First-principles data

TASK run on CdI2 (space group P-3m1, No. 164), freestanding sheet, 1 monolayer finished: electron affinity = 3.16 eV
r²SCAN+D4 run on CuInO3(11-20) surface (space group R3m, No. 160), film thickness 5.1 Å finished: electron affinity = 5.51 eV
HSE06 run on BeTlCl3(110) surface (space group C2/m, No. 12), film thickness 13.6 Å finished: electron affinity = 2.20 eV
HISS+SOC run on K6O2Se(11-20) surface (space group P-31m, No. 162), film thickness 13.8 Å finished: electron affinity = 0.84 eV
r2SCAN run on MgHg2S3(010) surface (space group Imm2, No. 44), film thickness 6.1 Å finished: electron affinity = 4.32 eV
PBEsol run on W2Mo3S9Se, neutral vacant S site (site 8 of 9) in a sheet, supercell size: 30 atoms (remark: doubtful) finished: electron affinity = 4.62 eV
BLYP run on Tl2ReCl6(111) surface (space group Fm-3m, No. 225), film thickness 22.5 Å (remark: not the ground state) finished: electron affinity = 4.47 eV
sX-LDA run on Ca3N2 (space group R-3c), (10-10) surface, 3.5 Å film finished: electron affinity = 2.02 eV